Q: What does r2SCAN+rVV10 give for Mg5O3(TeO3)2 [R32, no. 155]?
A: The bulk modulus B is 50 GPa.